Simulation summary

When the reaction Al-O + HF → Al-F + H-O of one molecule with one Al-O bond in a-MgAl2O4 (one 1.76 Å bond selected for a low-lying TS, attacked Al [4 O], leaving O [2 Al, 1 Mg], angles 109°, 151° to the bond, product) is calculated with r2SCAN+rVV10 (remark: a learned potential made the glass; other bonds change too; the attacked bond doesn't fully break), the Bader charge of the attacked Al is 2.52 e, the Bader charge of the leaving O is -1.55 e, the Bader charge of the molecule's F is -0.88 e and the Bader charge of the transferred H is 0.63 e.